Computed values

When monoclinic Ba4Zn5Bi (space group C2/m) is calculated with PBEsol, the average distance from Zn to its 3 nearest neighbors is 2.809 Å and the average distance from Bi to its 3 nearest neighbors is 2.945 Å.
When La4Au2Zn5Ag (space group Fmm2) is calculated with r2SCAN, the average distance from Zn to its 3 nearest neighbors is 2.657 Å.
When monoclinic ordered Ba2Mg1.5Zn0.5Al (space group Cm) is calculated with r2SCAN, the average distance from Zn to its 3 nearest neighbors is 2.787 Å and the average distance from Mg to its 3 nearest neighbors is 2.908 Å.